## amorphous InGaZnO4, O atom (bonded to 2 In and 2 Ga; 3.09 Å from the defect) at an O vacancy holding one H (charge +1; as H on metal; the missing O was bonded to 3 In and 1 Zn; nearest metals In at 2.1 Å, In at 2.3 Å, In at 2.4 Å, Zn at 2.4 Å and Zn at 3.0 Å)
LAK on r²SCAN geometries results
remark: such values missed their lab check; a learned potential made the glass; the sign means little, as η is near 1
¹⁷O QCC (C_Q): 1.71 MHz

## amorphous In-Ga-Zn oxide (In:Ga:Zn = 1:3:2), O atom (bonded to 2 Ga and 1 Zn; 2.71 Å from the defect) at an O vacancy holding two H (charge 0; as two H on metals; the missing O was bonded to 1 Ga and 3 Zn; nearest metals Ga at 1.8 Å, Zn at 2.0 Å, Zn at 2.2 Å, Zn at 2.2 Å and Ga at 3.0 Å)
HSE06 on r²SCAN geometries results
remark: such values missed their lab check; a learned potential made the glass
¹⁷O QCC (C_Q): 4.81 MHz

## non-crystalline In–Ga–Zn oxide with [In]:[Ga]:[Zn] = 2:1:1, O atom (bonded to 1 In, 1 Ga and 1 Zn at 1.92 to 2.08 Å), quenched sample no. 3, free of defects
r²SCAN results
remark: such values missed their lab check; a learned potential made the glass
¹⁷O QCC (C_Q): 4.43 MHz
asymmetry η_Q of the quadrupole coupling tensor: 0.19

## amorphous In-Zn oxide (In:Zn = 1:1), O atom (bonded to 3 In and 1 Zn; to 2 In and 1 Zn without the defect; 3.20 Å from the defect) at interstitial H (charge +1; as a hydroxyl; nearest metals In at 2.5 Å, In at 2.7 Å, In at 2.7 Å, Zn at 2.8 Å and Zn at 2.9 Å)
LAK on r²SCAN geometries results
remark: such values missed their lab check; a learned potential made the glass; includes a lasting rearrangement of the glass
¹⁷O QCC (C_Q): 1.11 MHz

## amorphous Ga2O3, O atom (bonded to 3 Ga; 3.08 Å from the defect) at an O vacancy holding one H (charge +1; as H on metal; the missing O was bonded to 3 Ga; nearest metals Ga at 1.7 Å, Ga at 2.5 Å, Ga at 2.6 Å, Ga at 3.6 Å and Ga at 3.6 Å)
HSE06 on r²SCAN geometries results
remark: such values missed their lab check; a learned potential made the glass; includes a lasting rearrangement of the glass
¹⁷O QCC (C_Q): 3.57 MHz